Computed values

Compound; Symmetry; measured; Theory; E_form [eV per atom]
Dy3Rh4Ge13; Pm-3n; -; r2SCAN meta-GGA; -0.53
Sr8Ag2Ga; Cm; -; r2SCAN meta-GGA; -0.12
monoclinic AcYK2Te4; P2/m, no. 10; -; r²SCAN+rVV10; -1.70
monoclinic UAcSr2O6; P2_1/c, no. 14; -; r²SCAN+U; -3.50
triclinic H9Si3N; P-1, no. 2; -; r²SCAN+rVV10; -0.16
monoclinic PaLiSeS2; P2_1/m, no. 11; -; r2SCAN meta-GGA; -1.63
rhombohedral Mn2MgAg2O6; R-3, no. 148; -; r²SCAN+U; -1.61
CsSe2; C2/c; -; r²SCAN+rVV10; -0.85
K3UO4; P2/c; -; r²SCAN+U; -2.59
trigonal RuZnRbBr6; P312, no. 149; -; r²SCAN+rVV10; -0.92
tetragonal Sn2Mg6Ba; P4/mmm, no. 123; -; r2SCAN meta-GGA; -0.29
MgMn2Se4; Fd-3m; -; r2SCAN meta-GGA; -0.92
trigonal Bi2Se2IBr; P3m1, no. 156; -; r²SCAN+rVV10; -0.55
cubic AlCu2Mg; Fm-3m, no. 225; -; r2SCAN meta-GGA; -0.19
monoclinic KBiC2O6; C2/c, no. 15; -; r2SCAN meta-GGA; -1.60
triclinic rubidium sesquioxide (Rb4(O2)3); P1, no. 1; Rb2O3 (I-43d): formation enthalpy -527 kJ/mol, or -1.09 eV/atom (298.15 K); r2SCAN meta-GGA; -1.02
monoclinic dirubidium molybdate (Rb2MoO4); C2/m, no. 12; formation enthalpy -1493.7 kJ/mol, or -2.2116 eV/atom; r2SCAN meta-GGA; -2.27
orthorhombic NiScB4; Pbam, no. 55; -; r2SCAN meta-GGA; -0.60
V4MnRu; P4/mmm; -; r2SCAN meta-GGA; -0.28
rhombohedral ReZnF6; R-3, no. 148; -; r2SCAN meta-GGA; -2.43
monoclinic CuRhSb6; C2/m, no. 12; -; r²SCAN+rVV10; -0.14
rhombohedral LiLuC2O6; R-3, no. 148; -; r2SCAN meta-GGA; -2.27
Sc2HfVO6; R3; -; r²SCAN+U; -3.52
hexagonal CoFrBr3; P6_3/mmc, no. 194; -; r²SCAN+U+rVV10; -1.26